Calculated properties

1. Zn<sub>2</sub>Ge<sub>3</sub>O<sub>8</sub> [C2/m]: LDA (remark: doubtful: it includes the strain energy of another functional's geometry) formation energy per atom -1.87 eV/atom
2. NaLiO<sub>2</sub> [P6<sub>3</sub>/mmc]: r2SCAN theoretical band gap 2.27 eV
3. Ta3WO6 [R3], V substituting for Ta (site 3 of 3), 1 in 12: HSE06 (remark: doubtful) substitutional energy -3.85 eV
4. Sc6RhTe2 [P31m], neutral Rh-on-Sc antisite (14-fold site), 27-atom cell, from the pure elements: WC (remark: doubtful: it includes the strain energy of another functional's geometry) E<sub>f</sub> 0.25 eV
5. Mg4PtSi2 [R-3m], (11-20) surface, 8.8 Å film: PBEsol theoretical band gap 0.00 eV
6. Mg<sub>2</sub>Cd<sub>3</sub>S<sub>3</sub>Te<sub>2</sub> [Cm], neutral missing Te atom (next to 1 Cd and 3 Mg), relative to the pure elements, supercell of 30 atoms: r2SCAN E<sub>f</sub> 3.32 eV
7. Cs<sub>2</sub>NiP<sub>2</sub>S<sub>6</sub> [P2<sub>1</sub>/c]: r2SCAN+rVV10 largest local magnetic moment (spin contribution) 1.464 μB
8. Ga<sub>2</sub>Al<sub>3</sub>O<sub>8</sub> (110) [C2/m], 14.5-Å-thick slab: HSEsol theoretical band gap 0.00 eV
9. Ag2CuAl [P2/m], neutral Al vacancy, 32-atom cell, from the pure elements: HSE06 (remark: doubtful: it includes the strain energy of another functional's geometry) E<sub>f</sub> 1.16 eV
10. Ru<sub>5</sub>Rh (11-20) [P-6m2], 5.4-Å-thick slab: SOGGA work function Φ 4.58 eV
11. Ca4PdO6 [R-3c], N substituting for O, 1 in 24: r2SCAN+D3(BJ)-ATM net μ<sub>spin</sub> per cell 1 μB, largest local magnetic moment (spin contribution) 0.663 μB
12. MgCd<sub>3</sub>Po<sub>4</sub> [I-42m], Ag atom occupying a Mg lattice site, 1 of 4 replaced: r2SCAN (remark: doubtful) net μ<sub>spin</sub> per cell 0.254 μB, largest local magnetic moment (spin contribution) 0.024 μB
13. Zr<sub>6</sub>C<sub>2</sub>NSe<sub>3</sub> [C2/m], I atom occupying a Se lattice site (site 1 of 2), 1 of 9 replaced: PBEsol electronic DOS in a window of about ±0.4 eV centered on the Fermi energy 0.424 states/eV per atom
14. alpha-cristobalite GeO2 [P41212], (101) surface, 12.3 Å film: PBEsol surface energy γ 0.60 J/m²
15. Rb<sub>3</sub>AuSn<sub>4</sub> (100) [Pmmn], 17.7-Å-thick slab: HISS electron affinity χ 2.80 eV
16. TaCo<sub>4</sub>Ga<sub>3</sub> (100) [I4/mmm], 6.1-Å-thick slab: r2SCAN work function Φ 4.61 eV
17. RhPd8 [I4/mmm], (110) surface, 11.6 Å film: vdW-DF2 (remark: doubtful: it includes the strain energy of another functional's geometry) surface energy γ 1.07 J/m²
18. Rb<sub>4</sub>AuBr<sub>2</sub>Cl [P2/m]: LDA (remark: doubtful) conduction-band effective mass 0.56 m_0
19. Mg<sub>4</sub>Cd<sub>4</sub>Se<sub>5</sub>Te<sub>3</sub> [Pm], In atom occupying a Mg lattice site (site 2 of 4), 1 of 8 replaced: r2SCAN a-axis lattice constant 7.600 Å, b-axis length 4.441 Å, lattice parameter c 14.42 Å, average distance from the dopant site to its 4 nearest neighbors 2.814 Å, ΔV/V (per-atom volumes) 1.403 %
20. AgCuF<sub>6</sub> [R-3], Zn atom occupying a Cu lattice site, 1 of 4 replaced: r2SCAN largest local magnetic moment (spin contribution) 1.048 μB
21. In<sub>7</sub>NAs<sub>6</sub> [R3m], neutral missing In atom (site 2 of 7), relative to the pure elements, supercell of 42 atoms: HSE06 (remark: doubtful: the cell isn't fully relaxed) E<sub>f</sub> 1.81 eV
22. NiCu<sub>5</sub>In<sub>2</sub> [P4/mmm], neutral missing In atom (next to 12 Cu), simulation box of 32 atoms: r2SCAN mean outward relaxation of the nearest neighbours around the defect -0.107 Å, largest host-atom relaxation distance 0.138 Å
23. LuVO<sub>4</sub> (lutetium orthovanadate) [C2/c], Y atom occupying a vanadium lattice site, 1 of 4 replaced: vdW-DF-C09 theoretical energy gap between occupied and unoccupied states 0.409 eV
24. Ag<sub>4</sub>Cl<sub>2</sub>IBr [I-4]: r2SCAN polycrystalline longitudinal elastic wave velocity v<sub>l</sub> 2.689 km s⁻¹, aggregate shear-wave velocity V<sub>S</sub> 0.661 km s⁻¹, θ<sub>D</sub>^el 72.67 K